Computed values

## ferroelectric orthorhombic hafnium dioxide, Sr$_\text{Hf}$-Si$_\text{Hf}$ pair, in its lowest form at each charge
r2SCAN results
remark: not checked against measurements
lowest of the three principal elastic dipole components, charge -2, Fermi level pinned to the VBM (positive = lattice dilation): 0.0 eV
intermediate principal double-force moment of the defect (elastic dipole, positive = expansive), charge -2, Fermi level at the top of the valence band: 19.5 eV
largest principal elastic dipole component, q = -2, Fermi level referenced to and set at the VBM (positive sign for lattice dilation): 26.2 eV

## solid C9H19BN2 (SMILES [BH3-]c1n(C(C)C)cc[n+]1C(C)C), molecular crystal, space group P21/c, 4 formula units per primitive cell
rev-vdW-DF2 results
remark: this method missed its lab check on differences between like compounds; probably too high, as the crystal has no thermal expansion or disorder; a very soft mode may overstate the entropy and pressure
entropy change on sublimation at 298 K and 1 bar: 240 J/(mol K)

## Si(100)-p(2×2), bare, with buckled dimers, reaction AlMe2* → AlMe* + Me* (further dissociation; following AlMe3 → AlMe2* + Me*; the grafted Al is bonded to two Si of the surface), 1.18 nm² cell
RPBE//r2SCAN+rVV10 results
remark: not checked against measurements
reaction energy: -0.66 eV
reaction energy (to the product, at the best site found): -1.03 eV

## hexagonal La2O3 [P-3m1], Hf on La's site next to N on O's site, charge -2, at a 4-fold site of O, C1 but nearly Cs symmetry, local vibrational mode: the highest of 2, mainly a stretch of Hf-N
HSE06 at r2SCAN's lattice results
remark: its lab check passed, but had no case like this
harmonic frequency ω: 712 cm^-1

## amorphous indium-gallium oxide (1:5 In:Ga), O atom (bonded to 2 In and 1 Ga; 2.91 Å from the defect) at interstitial H (charge -1; as H on metal; nearest metals In at 1.8 Å, In at 2.0 Å, Ga at 2.8 Å, Ga at 2.8 Å and In at 3.2 Å)
HSE06 on r2SCAN geometries results
remark: such values missed their lab check; a learned potential made the glass; usually not the lowest form at this charge; includes a lasting rearrangement of the glass
C_Q(¹⁷O): 5.49 MHz

## pristine Rh(111), band of the up-and-down vibration of H bonded to three Rh (one mode per cell) at the reacting site before the step Br* + H* → HBr (earlier: HBr dissociates at a bond to H), 1.0 nm² cell
r2SCAN+rVV10 results
remark: not checked against measurements
infrared intensity I$_{⊥}$ (per cell, field perpendicular to the surface plane): 0.4 km/mol

## (101) surface of α-cristobalite SiO$_{2}$ with a single-silanol density of 4.9 nm⁻², C atom (in C5HCuF6O2; bonded to O and 2 C; one of 2 alike) of the adsorbed product of the step O-H* + Cu(hfac)2 → O-Cu(hfac)* + Hhfac, coverage 0.61 per nm²
r2SCAN ΔSCF on r2SCAN+rVV10 geometries results
remark: not checked against measurements; the product may have lower forms
ΔBE_initial(C 1s) vs. C bonded to 4 H in CH$_{4}$(g): 5.08 eV

## bare W(110) surface, surface W atom (bonded to H and 10 W, and to C of the adsorbate; level with the adsorbate-free surface's top heavy atom) beside the adsorbed product of the step Cu(acac)2 → Cu(acac)* + acac*, coverage 0.88 per nm²
r2SCAN+rVV10 results
remark: the product may have lower forms
tungsten–hydrogen bond length: 2.06 angstrom
shortest W–W bond length: 2.65 angstrom
largest bonded W–W distance: 3.19 angstrom
bond length between surface W and adsorbate C: 2.48 angstrom